First-principles data

compound; space group; functional; result
monoclinic ZrGe₂Si₃N₈; C2/m, No. 12; GGA-PBE; "calculated density 5.115 g/cc; nearest-neighbor distance averaged over all atoms 1.876 Å; lattice constant a 10.10 Å; cell length b 5.815 Å; c-axis lattice parameter 5.843 Å; conventional unit-cell parameter β 125.1 °"
monoclinic TiGe₂O₆; C2, No. 5; GGA-PBE; "calculated density 3.313 g/cc; nearest-neighbor distance averaged over all atoms 1.767 Å; lattice constant a 9.670 Å; cell length b 5.104 Å; c-axis lattice parameter 5.875 Å; conventional unit-cell parameter β 91.56 °"
orthorhombic Bi₄O₄TeSe; Cmmm, No. 65; GGA-PBEsol; "calculated density 9.618 g/cc; nearest-neighbor distance averaged over all atoms 2.526 Å; lattice constant a 5.549 Å; cell length b 12.41 Å; c-axis lattice parameter 5.549 Å; mean Se–neighbor distance (20 nearest neighbors) 3.587 Å"
trigonal K₃AgSe₂O₈; P3̄m1, No. 164; GGA-PBE; "calculated density 3.514 g/cc; nearest-neighbor distance averaged over all atoms 1.958 Å; lattice constant a 6.000 Å; c-axis lattice parameter 7.748 Å; mean Se–neighbor distance (4 nearest neighbors) 1.683 Å"
tetragonal Y₃InP₃N; P4/mmm, No. 123; r²SCAN; "calculated density 4.868 g/cc; nearest-neighbor distance averaged over all atoms 2.730 Å; lattice constant a 5.460 Å; c-axis lattice parameter 5.589 Å; mean N–neighbor distance (6 nearest neighbors) 2.752 Å; mean P–neighbor distance (6 nearest neighbors) 2.752 Å"
monoclinic Zn₂SnSiN₄; Pc, No. 7; GGA-PBE; "calculated density 5.697 g/cc; nearest-neighbor distance averaged over all atoms 1.873 Å; lattice constant a 5.311 Å; cell length b 5.602 Å; c-axis lattice parameter 8.413 Å; conventional unit-cell parameter β 129.0 °"
tetragonal SiGe₃; P4̄m2, No. 115; GGA-PBEsol; "calculated density 4.645 g/cc; nearest-neighbor distance averaged over all atoms 2.417 Å; mean Ge–neighbor distance (4 nearest neighbors) 2.432 Å; mean Si–neighbor distance (4 nearest neighbors) 2.407 Å"
Ti2MoWSi8; C222; GGA-PBE; "calculated density 5.969 g/cc; nearest-neighbor distance averaged over all atoms 2.519 Å; lattice constant a 8.295 Å; cell length b 8.579 Å; c-axis lattice parameter 4.693 Å; mean W–neighbor distance (10 nearest neighbors) 2.675 Å"
rhombohedral Na₂TaNbS₆; R3, No. 146; GGA-PBEsol; "calculated density 3.843 g/cc; nearest-neighbor distance averaged over all atoms 2.439 Å; lattice constant a 6.420 Å; c-axis lattice parameter 18.60 Å; mean Na–neighbor distance (6 nearest neighbors) 2.875 Å"
monoclinic Zr₂Si₃Ge; Pm, No. 6; GGA-PBEsol; "calculated density 5.630 g/cc; nearest-neighbor distance averaged over all atoms 2.580 Å; mean Ge–neighbor distance (6 nearest neighbors) 2.686 Å; mean Si–neighbor distance (6 nearest neighbors) 2.638 Å"
monoclinic Al₆P₂As₃Sb; Cm, No. 8; r²SCAN; "calculated density 3.425 g/cc; nearest-neighbor distance averaged over all atoms 2.428 Å; lattice constant a 14.92 Å; cell length b 4.014 Å; c-axis lattice parameter 9.598 Å; conventional unit-cell parameter β 105.8 °"
cubic KNaTaNbO₆; F4̄3m, No. 216; GGA-PBE; "calculated density 5.593 g/cc; nearest-neighbor distance averaged over all atoms 2.166 Å; mean K–neighbor distance (12 nearest neighbors) 2.830 Å; mean Na–neighbor distance (12 nearest neighbors) 2.830 Å"
Bi4O4I3Br; Pm; r²SCAN; "calculated density 7.371 g/cc; nearest-neighbor distance averaged over all atoms 2.481 Å; lattice constant a 7.547 Å; cell length b 4.046 Å; c-axis lattice parameter 10.04 Å; conventional unit-cell parameter β 90.11 °"
monoclinic Sn₂Ge₂Te₃Se; Pm, No. 6; rev-vdW-DF2; "calculated density 6.048 g/cc; nearest-neighbor distance averaged over all atoms 2.820 Å; lattice constant a 4.699 Å; cell length b 4.231 Å; c-axis lattice parameter 11.66 Å; conventional unit-cell parameter β 90.47 °"
monoclinic Ge₂Hf₃SiN₈; Pm, No. 6; GGA-PBEsol; "calculated density 6.880 g/cc; nearest-neighbor distance averaged over all atoms 1.879 Å; lattice constant a 8.242 Å; cell length b 3.224 Å; c-axis lattice parameter 8.298 Å; conventional unit-cell parameter β 116.0 °"
monoclinic SnSi₄Ge₄C; Cm, No. 8; GGA-PBE; "calculated density 4.384 g/cc; nearest-neighbor distance averaged over all atoms 2.248 Å; lattice constant a 12.66 Å; cell length b 3.846 Å; c-axis lattice parameter 9.465 Å; conventional unit-cell parameter β 118.7 °"